compound, case, method, remark, segregation energy from substitutional solution in the CuAl2 bulk (negative when the solute is bound) [eV]
Ti substituting for Al at the metastable form of the Σ5 (310)[001] symmetric tilt grain boundary in θ-CuAl2, "substituting for Al 1.1 Å from the boundary plane, one solute atom per 0.91 nm²", DFT-r2SCAN, not checked against measurements, -0.30
S substituting for Al at the coincidence interface of Al-terminated θ-CuAl2(001) with O-terminated α-quartz SiO2(0001), "substitutional at the Al site under greatest compression, 1.08 nm² per solute, 3:5 supercell matching, rotation 15°, in-plane strain in SiO2 of 3.5% and -0.4%", DFT-r2SCAN, "not checked against measurements; an idealized interface, with no sites tried inside the SiO2; the partner has distorted; the solute relaxes over 1 Å off that site", -0.86
Cu substituting for Al at the coincidence interface of Al-terminated θ-CuAl2(001) with two sheets of graphene, "substituting on the most compressed Al site, one antisite atom per 1.08 nm², matched at 3:20 surface cells, rotated by 15°, graphene strained by 3.5% and -0.4%", r2SCAN+rVV10, "not checked against measurements; an idealized interface, with no sites tried inside the graphene", -0.11
Cu substituting for Al at the coincidence interface of Al-terminated θ-CuAl2(001) with Ti(0001), "substituting for Al 1.2 Å from the interface plane, one antisite atom per 1.08 nm², matched at 3:15 surface cells, rotated by 15°, Ti strained by 0.1% and -3.6%", DFT-r2SCAN, "not checked against measurements; an idealized interface, with no sites tried inside the Ti; the partner has distorted; may not be fully relaxed; the host has moments that may be an artifact; the interface was relaxed in a higher electronic state", -0.37
S substituting for Cu at the metastable form of the coincidence interface of Al-terminated θ-CuAl2(001) with N-terminated WC-type TaN(0001), "solute replacing the most open Cu atom, one per 1.08 nm², 3:15 surface-cell coincidence, 15° rotation, strain on TaN 0.1% and -3.7%", DFT-r2SCAN, "not checked against measurements; an idealized interface, with no sites tried inside the TaN; the clean interface may be only metastable; a lower structure may exist; the solute relaxes over 1 Å off that site", -1.34